Calculated properties

With MACE-MPA-0 (machine-learned potential), we obtain for Au9Ni2Li (P-3m1, #164) (remark: without LO-TO splitting) a maximum zone-center phonon frequency (no LO-TO splitting) of 266 cm-1. Calculations on CdPt5As (P4/mmm) (on the lattice of CdPt5P) with hybrid DFT (HSE06) yield a calculated Eg of 0.0 eV.